DFT results

At the DFT-LDA level, VRuSi (space group #216) shows a ΔEf of -0.22 eV per atom.
According to DFT (PBEsol), Ni6GeSi5 (space group #25) has a ΔEf of -0.49 eV per atom.